First-principles data

Formula; Symmetry; System; Theory; Volume per atom [Å^3/atom]
TaPd5; Cmmm, #65; +1.6% (010) biaxial strain; DFT (PBEsol); 15.0
CdZn2SeTe2; I-4m2, #119; -; HSE12; 28.8